DFT results

According to DFT-PBEsol, Al substituting for Sn (site 5 of 5) in Zr4NbNi5Sn5 [R3m] (1 in 15) has a N(E) within ~0.4 eV of E$_F$ of 0.262 states/eV per atom. At the HSEsol level, zinc substituting for silicon (Zn$_{Si}$) in hafnium silicide Hf$_2$Si [I4/mcm, no. 140] (substituted fraction x = 1/8) shows a N(E) within ~0.4 eV of E$_F$ of 0.418 states/eV per atom. According to DFT-PBEsol, Fe substituting for Ni (next to 1 La, 4 Ni, 3 Sn and 3 Y) in LaYNi4Sn2 [P-6m2] (1 in 16) has a N(E) within ~0.4 eV of E$_F$ of 0.733 states/eV per atom, a spin polarization near the Fermi level of -2.72 % and a net μ$_{spin}$ per cell of 0.589 μB. At the DFT-r2SCAN level, lead substituting for germanium (Pb$_{Ge}$) in strontium magnesium iridium germanide SrMgIrGe$_2$ [I$\bar{4}$m2, no. 119] (substituted fraction x = 1/10) shows a N(E) within ~0.4 eV of E$_F$ of 0.530 states/eV per atom. According to DFT-HSE06, a neutral arsenic-on-gallium antisite defect (As$_{Ga}$) (next to 4 As) in Ga$_5$NAs$_4$ [Imm2, no. 44] (calculated in a cell of 30 atoms) has a N(E) within ~0.4 eV of E$_F$ of 0.107 states/eV per atom. According to vdW-DF2, platinum substituting for gold (Pt$_{Au}$) in HfAu$_2$Al intermetallic [Fm$\bar{3}$m, no. 225] (substituted fraction x = 1/16) (remark: doubtful) has a N(E) within ~0.4 eV of E$_F$ of 0.342 states/eV per atom. At the DFT-HSE06 level, a neutral vanadium-on-gold antisite defect in Nb$_2$VAu$_2$ intermetallic [I4/mmm, no. 139] (calculated in a cell of 25 atoms) shows a N(E) within ~0.4 eV of E$_F$ of 0.561 states/eV per atom. At the rev-vdW-DF2 level, YAuSi [P-6m2] shows a N(E) within ~0.4 eV of E$_F$ of 0.551 states/eV per atom. At the DFT-PBEsol level, Pd substituting for Cu in La5CuBi3 [P63/mcm] (1 in 4) shows a N(E) within ~0.4 eV of E$_F$ of 1.022 states/eV per atom. According to DFT-HSE06, Ba$_5$InGa$_2$ intermetallic [Fmmm, no. 69] has a N(E) within ~0.4 eV of E$_F$ of 0.877 states/eV per atom. At the rev-vdW-DF2 level, molybdenum substituting for niobium (Mo$_{Nb}$) in A15 Nb$_3$Sn [Pm$\bar{3}$n, no. 223] (substituted fraction x = 1/24) shows a N(E) within ~0.4 eV of E$_F$ of 1.141 states/eV per atom. At the DFT-r2SCAN level, a neutral germanium-site vacancy (V$_{Ge}$) in Si$_3$C$_2$Ge [P$\bar{4}$m2, no. 115] (calculated in a cell of 48 atoms) (remark: doubtful) shows a N(E) within ~0.4 eV of E$_F$ of 0.154 states/eV per atom.